DFT results

Q: What does r2SCAN give for a Zn atom (bonded to 4 O; 3.20 Å from the defect) at an O vacancy (charge +2; the missing O was bonded to 1 Ga and 2 Zn; nearest metals Zn at 2.0 Å, Ga at 2.0 Å, Zn at 2.5 Å, Zn at 3.2 Å and Ga at 3.2 Å) in amorphous oxide of Ga and Zn in the atomic ratio 1:5 (remark: not checked against measurements; a learned potential made the glass; without the cell's charged background, about 0.2 eV higher per unit of positive charge; with the core hole its sign may differ)?
A: The initial-state Zn 1s binding-energy shift (relative to its element's mean in the defect-free film) is 0.01 eV and the initial-state Zn 1s binding-energy shift (relative to the same atom without the defect) is 0.29 eV.

Q: What does ωB97M-V/SMD//B3LYP-D4 give for the third intermediate in the aqueous cleavage of the Si-O bond of Si(OH)3-OSn(OH)3 (a cluster model of a silicate of Sn) by HF2⁻ (3 further explicit waters, etchant at 1 mol/L, associative path; at this point: adduct)?
A: The Si-O Wiberg bond order (bond to the leaving group) is 0.41, the intrinsic atomic orbital charge on the central Si is 1.91 e, the intrinsic atomic orbital charge on the leaving O is -0.85 e and the Si-F Wiberg bond order (new bond) is 0.50.

Q: What does r²SCAN+rVV10//rev-vdW-DF2 give for the reaction Sc(Me-amd)Cp2(g) + 4 [Al(CH3)2Cl]2(g) → Al3Sc(s) + AlCp(g) + 4 Al(CH3)Cl2(g) + 17/5 CpH(g) + CH3NCCH2(g) + HCN(g) + 59/5 H2(g) (Me-amd: N,N'-dimethylacetamidinate) (remark: this method missed its lab check, putting depositions too far uphill)?
A: The electronic reaction energy is 21.52 eV, the reaction free energy with each gas at 1 bar (200 °C) is 8.98 eV, the reaction free energy with each gas at 1 bar (300 °C) is 6.87 eV and the reaction free energy with each gas at 1 bar (400 °C) is 4.77 eV.

Q: What does scalar-relativistic ωB97M-V give for a free pair of neutral selenium and yttrium atoms (lowest-energy state found, separate α and β spatial orbitals) (remark: unlike r2SCAN's)?
A: The net number of unpaired spins (1 Å apart) is 1, the net number of unpaired spins (1.3 Å apart) is 1, the net number of unpaired spins (1.4 Å apart) is 1 and the net number of unpaired spins (1.5 Å apart) is 1.

Q: What does r2SCAN give for an O atom (bonded to 2 In and 1 Ga; 2.89 Å from the defect) at interstitial H (charge -1; as H on metal; nearest metals In at 1.7 Å, In at 2.0 Å, Ga at 3.2 Å, Ga at 3.5 Å and In at 3.5 Å) in amorphous oxide of In and Ga in the atomic ratio 1:1 (remark: not checked against measurements; a learned potential made the glass; usually not the lowest form at this charge; includes a lasting rearrangement of the glass; without the cell's charged background, about 0.2 eV higher per unit of positive charge; with the core hole its sign may differ)?
A: The initial-state O 1s binding-energy shift (relative to its element's mean in the defect-free film) is -0.32 eV and the initial-state O 1s binding-energy shift (relative to the same atom without the defect) is 0.10 eV.

Task: estimate the RPBE//rev-vdW-DF2 result for the reaction Al(acac)(CH3)2* → Al(CH3)2* + acac* on Mo(110) (acac: acetylacetonate).
Answer: activation barrier from the adsorbed reactant 0.22 eV and energy of the transition state relative to the gas-phase reactant -0.24 eV

Q: What does HISS give for Sn_Ga + H near the interface of amorphous HfO2 on amorphous InGaZnO4 (6.2 Å deep in a-InGaZnO4, measured from interface 1) (remark: one site in one model; a metastable level in HSE06; the glass itself may hold the carrier; the same calculation in HSE06 missed its lab check)?
A: The transition level above valence band of amorphous InGaZnO4 (+1/0) is 2.83 eV.

Q: What does rev-vdW-DF2 on r²SCAN+rVV10 geometries give for one rhenium atom on a free-standing graphene sheet with a 21.8° tilt boundary of 5- and 7-membered carbon rings (remark: not checked against measurements; assumes that the spin changes freely)?
A: The barrier to pass through the sheet from where it lands is 2.14 eV.

Q: What does RPBE//rev-vdW-DF2 give for AlCl/θ-CuAl2(001) (Al-terminated) (remark: the same calculation in rev-vdW-DF2 missed its lab check on binding energies)?
A: The harmonic free energy of adsorption at 10 Pa (200 °C) is -0.14 eV, the harmonic free energy of adsorption at 10 Pa (300 °C) is 0.10 eV and the harmonic free energy of adsorption at 10 Pa (400 °C) is 0.33 eV.

Task: estimate the r2SCAN result for a Zn atom (bonded to 4 O; 3.88 Å from the defect) at interstitial H (charge +1; as a hydroxyl; nearest metals In at 2.6 Å, In at 2.7 Å, Zn at 2.8 Å, Zn at 3.0 Å and In at 3.1 Å) in amorphous InGaZnO4 with a low mass density of 5.53 g cm⁻³ (remark: not checked against measurements; a learned potential made the glass; without the cell's charged background, about 0.2 eV higher per unit of positive charge; with the core hole its sign may differ).
Answer: initial-state Zn 1s binding-energy shift (relative to its element's mean in the defect-free film) 0.18 eV and initial-state Zn 1s binding-energy shift (relative to the same atom without the defect) 0.00 eV

Q: What does r²SCAN+rVV10 give for an M-phase (P21/c) ZrO2 (-101) film with 8 layers of metal ions and vacuum on both sides (2×1 in-plane supercell, unpassivated) (remark: not checked against measurements)?
A: The mean bond length in cation layer 1 (counted from the surface, mean of both faces) is 2.044 Å, the mean bond length in cation layer 2 (counted from the surface, mean of both faces) is 2.140 Å, the mean bond length in cation layer 3 (counted from the surface, mean of both faces) is 2.162 Å and the mean bond length in cation layer 4 (counted from the surface, mean of both faces) is 2.141 Å.

Q: What does RPBE give for ScGe in Cmcm (remark: not checked against measurements)?
A: The ballistic conductance per area (across the (001) plane) is 0.760 ×10¹⁵ S/m², the ballistic conductance per area (across the (100) plane) is 0.229 ×10¹⁵ S/m², the ballistic conductance per area (across the (010) plane) is 0.312 ×10¹⁵ S/m², the ballistic conductance per area (across the (110) plane) is 0.249 ×10¹⁵ S/m², the ballistic conductance per area (across the (101) plane) is 0.566 ×10¹⁵ S/m² and the ballistic conductance per area (across the (011) plane) is 0.714 ×10¹⁵ S/m².

Task: estimate the RPBE on r²SCAN+rVV10 geometries result for Y adatom on a free-standing 1T-PtSe2 monolayer containing a single top-layer Se vacancy (remark: the same calculation in r2SCAN+rVV10 missed its lab check; a lower state that displaces an atom of the sheet isn't counted).
Answer: binding energy (at its deepest site, against the free atom, positive if bound) 5.41 eV and energy relative to an adatom on the pristine sheet (at its deepest site) -1.88 eV

Q: What does r2SCAN give for aluminum (Al) in Fm-3m, cubic (tensile axis [100], superimposed isotropic tension held at 2 GPa, remaining stresses relaxed, with the hydrostatically expanded crystal as the stress and strain reference)?
A: The transverse strain (perpendicular to the load and to [010], at 15% tensile strain) is -3.0 % and the transverse strain (perpendicular to the load and to [010], at 17.5% tensile strain) is -3.3 %.

Task: estimate the r²SCAN+rVV10 result for a free-standing (010) film of 6 cation layers cut from antipolar orthorhombic (Pbca) Hf0.5Zr0.5O2 (indexed on a 10.0 × 5.2 × 5.1 Å cell, Hf and Zr in alternate planes, with 5 H2O taken up on each face per 51 Å² cell) (remark: not checked against measurements; some molecules are loosely bound and turn easily; sensitive to the arrangement of H; the k-mesh can miss a band edge).
Answer: ionisation energy (face with the higher vacuum level) 6.08 eV, ionisation energy (face with the lower vacuum level) 5.87 eV, electron affinity (face with the higher vacuum level) 1.59 eV, electron affinity (face with the lower vacuum level) 1.38 eV and theoretical band gap (counting any surface states) 4.49 eV

Task: estimate the HSE06 on r²SCAN geometries result for an O atom (bonded to 1 In, 1 Ga and 1 Zn; 3.18 Å from the defect) at an O vacancy (charge 0; the missing O was bonded to 1 In, 1 Ga and 2 Zn; nearest metals Ga at 1.7 Å, Zn at 1.8 Å, Zn at 1.9 Å, In at 2.6 Å and Ga at 3.3 Å) in amorphous InGaZnO_x (In/Ga/Zn molar ratio 3/1/2) (remark: such values missed their lab check; a learned potential made the glass).
Answer: quadrupole coupling C_Q of ¹⁷O 4.67 MHz

Task: estimate the PBEsol on HSE06 geometries result for F replacing O (F_{O}) in corundum (alumina) (charge 0, spin 1/2, about C2 symmetry, nucleus: Al with 6 O at 1.86 to 1.99 Å, 3.51 Å from the atom with the most spin, mean of 2 alike) (remark: this charge is never the stable one).
Answer: quadrupole coupling eQVzz/h of ²⁷Al 2.02 MHz and net spin on the atom (in its Voronoi cell) 0.005 electrons

Q: What does transition-state theory on optB88-vdW//r²SCAN+rVV10 give for the reaction [CO2]H* + RuO4 → [CO2]ORuO2(OH)* at a full inhibitor layer of HCOOH (bound by HCOOH + OH* → CHO2* + H2O; 1.4 per nm²) on methyl-terminated amorphous SiO2 with residual OH (2.8 Si-CH3 and 1.4 OH per nm²), a model of SiOCH (1.45 nm² surface unit cell, gas-phase pressure of 10 Pa) (remark: not checked against measurements; one patch of a glass that a learned potential made; the slab may have a lower form; with estimated vibrations)?
A: The log10 of the net rate per site in s⁻¹, ignoring competing reactions (150 °C) is -2.2, the log10 of the net rate per site in s⁻¹, ignoring competing reactions (250 °C) is -1.7 and the log10 of the net rate per site in s⁻¹, ignoring competing reactions (350 °C) is -1.4.

Task: estimate the r2SCAN result for interstitial H in amorphous In-Ga oxide (In:Ga = 1:2) (mean over sites, Fermi level at the conduction band minimum, against ½H2) (remark: a learned potential made the glass; not checked against measurements; some of its traps are shallow in r2SCAN, and may ionise in a larger cell).
Answer: formation energy (charge -1) 0.82 eV

Task: estimate the r²SCAN+rVV10 result for the reaction Si-CH3 + H2O → Si-OH + CH4 of one molecule with one Si-CH3 bond in Si22C22O33H66 model of organosilicate glass (SiCOH) with a methyl-to-silicon ratio of 1 (before reaction, with the molecule adjacent to one 1.85 Å bond selected for low transition-state energy, the Si under attack bound to 2 O and 2 C, the leaving C to 3 H and 1 Si at 111°, 111° and 113° from the bond) (remark: the glass is a bond-switching model).
Answer: Bader charge of the attacked Si 3.04 e, Bader charge of the leaving C -0.73 e, Bader charge of the molecule's O -1.27 e and Bader charge of the transferred H 0.61 e

Task: estimate the r²SCAN ΔSCF on r²SCAN+rVV10 geometries result for a C atom (bonded to 2 H, C and Al, and to Cu of the surface) of intact adsorbed AlEt3 on clean Cu(111) surface (adsorption density 1.14 nm⁻²) (remark: its lab check passed, but had no case like this).
Answer: core-level C 1s binding energy (from the Fermi level, calibrated to one measured line) 283.61 eV

Task: estimate the ωB97M-V//ωB97X-D3(BJ) result for I⁻ formation from gas-phase HfI3⁻ by neutral loss of HfI2 (remark: not checked against measurements; a ground state's spin is unsure; spin-contaminated).
Answer: dissociation energy at 0 K 2.06 eV

Q: What does r²SCAN+rVV10 on rev-vdW-DF2 geometries give for an ordered monolayer of the thiol C18H38S (R-SH → RS* + ½ H2, R = octadecyl) on bare Ir(111) surface (remark: not checked against measurements; a thicker slab probably binds a little more strongly; a small difference, which magnifies errors)?
A: The reaction energy per added molecule (on going from 3.93 to 4.49 per nm², negative if favourable) is -3.0 eV and the reaction energy per added molecule (on going from 4.49 to 5.24 per nm², negative if favourable) is -1.0 eV.

Task: estimate the LAK on r²SCAN geometries result for an O atom (bonded to 3 In and 1 Ga; 3.43 Å from the defect) at interstitial H (charge +1; as a hydroxyl; nearest metals In at 2.6 Å, In at 2.6 Å, In at 2.9 Å, In at 3.2 Å and Ga at 3.4 Å) in amorphous oxide of In and Ga in the atomic ratio 2:1 (remark: such values missed their lab check; a learned potential made the glass).
Answer: quadrupole coupling C_Q of ¹⁷O -2.28 MHz

Task: estimate the optB88-vdW//rev-vdW-DF2 result for the reaction Si2Cl6* → SiCl2SiCl3* + Cl* on Si-terminated Mo3Si(110) (remark: the same calculation in rev-vdW-DF2 missed its lab check; DFT didn't follow the whole path).
Answer: activation barrier from the adsorbed reactant 0.05 eV and energy of the transition state relative to the gas-phase reactant -0.69 eV

Task: estimate the B2GP-PLYP-D3(BJ)//ωB97X-D3(BJ) result for dissociative electron attachment to gas-phase Ga(SiCl3)Cl2 forming SiCl3⁻ and GaCl2 (remark: not checked against measurements).
Answer: thermochemical threshold energy at 0 K 0.04 eV

Task: estimate the r²SCAN+rVV10//rev-vdW-DF2 result for the reaction TiCpCl3* → Ti(cyclo[CCHCHCHCH])Cl3* + H* on Si-terminated C54-TiSi2(111) precovered with 7.3 CH3 per nm² (slab area 1.36 × 10⁻¹⁴ cm² per cell) (remark: the same calculation in rev-vdW-DF2 missed its lab check on clean surfaces' barriers; the surface itself rearranges; the layer rearranges into a lower form than its reference; counts from the reactant's rearranged layer; the top may be too high, as its layer is in a higher form than the reactant's; may include a further rebuilding of the surface).
Answer: activation barrier from the adsorbed reactant 2.40 eV

Q: What does r²SCAN + Landauer transport give for bcc-Mo(110)/Ta2ON/bcc-Mo(110) with a roughly 10 Å melt-quenched Ta2ON layer (most stable of 3 small samples, stacking sequence given bottom to top, close-packed rows aligned) (remark: this method missed its lab check on sharp joins of pure metals; a learned potential made the glass; the film is partly ordered)?
A: The specific resistance is 7.53 fΩ m², the mean electron reflection probability is 89.7 % and the Landauer conductance per area is 0.1192 ×10¹⁵ S/m².

Task: estimate the B2GP-PLYP-D3(BJ)//ωB97X-D3(BJ) result for the gas-phase dissociative electron attachment e⁻ + IrCl3(NH2) → IrCl2(NH2) + Cl⁻ (remark: not checked against measurements; spin-contaminated).
Answer: thermochemical threshold energy at 0 K -1.35 eV

Task: estimate the rev-vdW-DF2 result for the reaction CF2O* → CF2* + O* on Rh(111) (remark: this method missed its lab check).
Answer: activation barrier from the adsorbed reactant 0.96 eV and energy of the transition state relative to the gas-phase reactant 0.38 eV

Task: estimate the B3LYP-D4/C-PCM result for the aqueous cleavage of the Si-C bond of Si(OH)3-CH2SiH3 (a cluster model of SiC or SiCO) by HF (3 further explicit waters, etchant at 1 mol/L, dissociative path) (remark: this method missed its lab check).
Answer: Gibbs energy rise at 25 °C (between the two points that set ωB97M-V's barrier) 154.7 kJ/mol

Q: What does RPBE-D3(0) on r²SCAN+rVV10 geometries give for one He atom on free-standing graphene with a 21.8° tilt boundary of pentagons and heptagons (remark: r2SCAN+rVV10 missed its lab check on the few such cases measured; partly strain, at r2SCAN+rVV10's lattice constant)?
A: The energy relative to the free gas (at the transition state for passing through) is 5.73 eV and the barrier to pass through the sheet from its physisorption well is 5.75 eV.